With revPBE+D3(BJ), we obtain for a 2D sheet of BN a hole mass (harmonic mean over directions) of 0.646 m_e.
With PBE, we obtain for Pb2ZrSnO6 in Pmm2, orthorhombic (uniaxial ε_[100] = +1.5%, ε⊥ = 0) (remark: doubtful) a hole mass (harmonic mean over directions) of 1.742 m_e.
With r2SCAN, we obtain for NaKMnF4 in I4mm, tetragonal a hole mass (harmonic mean over directions) of 1.232 m_e and a largest spin moment on one atom of 4.607 μB.
Calculations on AlNbO4 in P-4m2 (at 20 GPa) with MS2 (remark: doubtful) yield a hole mass (harmonic mean over directions) of 1.145 m_e.
With vdW-DF-cx, we obtain for ordered Hf0.25Ti0.75O2 in Pmm2, orthorhombic (remark: doubtful) a hole mass (harmonic mean over directions) of 1.081 m_e.
With r2SCAN, we obtain for AuScF4 in Cmmm (remark: doubtful) a hole mass (harmonic mean over directions) of 2.322 m_e.
With PBE, we obtain for spinel ZnAl2S4 (+0.8% [110] uniaxial strain) a hole mass (harmonic mean over directions) of 0.641 m_e, an energy relative to the unstrained cell of 0.389 meV/atom and a uniaxial stress, positive in tension of 0.950 GPa.
With PBEsol, we obtain for SnGeO4 in Pnc2 (+3% biaxial strain in the (001) plane, other dimensions held) (remark: doubtful) a hole mass (harmonic mean over directions) of 1.970 m_e.
Calculations on PtSn3S7Se in P3m1, trigonal with r2SCAN+rVV10 yield a hole mass (harmonic mean over directions) of 0.590 m_e.
Calculations on ordered Sn0.75Ge0.25S in Cm, monoclinic with rev-vdW-DF2 (remark: doubtful: the gap is so narrow that the bands may be inverted) yield a hole mass (harmonic mean over directions) of 0.433 m_e.
With PBEsol, we obtain for BiYAl2O6 in I-42m (at 4 GPa) (remark: doubtful) a hole mass (harmonic mean over directions) of 1.224 m_e.
With GFN1-xTB (tight binding), we obtain for GeSi7C8 in P3m1 a hole mass (harmonic mean over directions) of 0.991 m_e.